First-principles data

Q: What does r2SCAN+rVV10 give for the Bi4S7Sn (0001) surface (space group No. 164) (S termination above Bi, S and Bi, from the bulk band edges)?
A: The ionisation energy is 6.12 eV.